First-principles data

Within r²SCAN+rVV10 on r²SCAN geometries, the recoil ejection of Br from the surface of initially bare Al(110), then modified (added Br: 17.8 per nm²) (kick along the outward normal to the Br atom, which has 1 Br-Al bond to the surface and is outermost, 0.90 nm² cell at 0 K) (remark: the same calculation in r2SCAN missed its lab check on differences between elements' cohesive energies) is found to have a frozen-atom removal energy (to take neutral Br far away with every atom frozen) of 4.04 eV. The recoil ejection of H from the surface of Si(111) with H beyond one per top Si atom, the excess being 3.5 per nm² (outermost H atom with 1 H-Si bond to the surface, recoil along the outward surface normal, 1.15 nm² cell, 0 K) was studied in r2SCAN meta-GGA (remark: this method missed its lab check on differences between elements' cohesive energies), where its frozen-atom removal energy (to take neutral H far away with every atom frozen) equals 3.64 eV.